First-principles data

MnKRb2H6 (Fm-3m) by HSE -> computed band gap 2.26 eV
W4Nb2Ta3 (C2/m) by r²SCAN -> absorption of a small sphere in water (400 to 700 nm) 12 μm²/μm³, absorption of a small sphere in water (700 to 1350 nm) 4.8 μm²/μm³
MgAg3Ga2 (Cmmm) by r²SCAN (remark: metallic, and in good metals electrons carry most of the heat) -> bulk over shear modulus 3.64, longitudinal sound speed 3.78 km/s, transverse sound speed 1.69 km/s, mean sound speed 1.91 km/s, Debye temperature 220 K, minimum lattice thermal conductivity 0.60 W/(m K)
RuAlAcO6 (P-31c) by r²SCAN -> Curie Weiss temperature -20 K
Mn3W2Si (P6_3/mmc) by r²SCAN -> nearest neighbours (Mn–Mn) 2.32 Å, nearest neighbours (Mn–Si) 2.40 Å, nearest neighbours (W–Mn) 2.77 Å
AgCu4Ca2Ge3 (P-4m2) by r²SCAN -> states at the Fermi level per eV per atom of its element (Ca 3d) 0.32, states at the Fermi level per eV per atom of its element (Cu 3d) 0.13, states at the Fermi level per eV per atom of its element (Ag 4d) 0.069, states at the Fermi level per eV per atom of its element (Ge 4s) 0.036, states at the Fermi level per eV per atom of its element (Ge 4p) 0.59
Cu2Ni9Nb (P4/mmm) by r²SCAN -> shear modulus 88.4 GPa, Young's modulus 233 GPa, Poisson ratio 0.32, density 9.28 g/cm³, hydrostatic bulk modulus 212 GPa, universal anisotropy index 1.1
Sn3Sr7O2 (Cmmm) by r²SCAN -> absorption of a small sphere in water (400 to 700 nm) 17 μm²/μm³, absorption of a small sphere in water (700 to 1350 nm) 6.9 μm²/μm³
AcSr2NaS4 (P2/m) by r2SCAN+rVV10 -> electron effective mass 0.49 electron masses
Tl2HgPuS4 (P2/m) by HSE -> computed least direct gap 0.87 eV
Sr2CrWO6 (P21/c) by r2SCAN+U -> sizes of spin moments (with spin-orbit coupling, Cr) 2.31 μB, sizes of spin moments (with spin-orbit coupling, W) 0.39 μB, net spin moment (with spin-orbit coupling) 2.03 μB per formula unit
3R-RhAgO2 by r2SCAN shifted to the HSE06 gap -> refractive index at long wavelengths 2.82, electronic permittivity 7.95, refractive index at 589 nm 3.18, birefringence at long wavelengths 0.007, birefringence at 589 nm 0.173, onset of direct absorption at 1 per μm 2.45 eV